{"compound": "monoclinic La4IrO7", "space_group": "C2/m, monoclinic", "method": "HSE06 hybrid DFT", "density of states within about 0.4 eV of the Fermi level [states/eV per atom]": 0.120}